{"compound": "Cu₂MoCl₆", "space_group": "No. 146", "system": "two-dimensional (2D) nanosheet, number of layers: 1", "method": "r2SCAN", "workfunction [eV]": 6.0}
{"compound": "V₃Ru₂", "space_group": "No. 123", "system": "(110) slab, 6.3 Å slab", "method": "r²SCAN+rVV10", "workfunction [eV]": 4.8}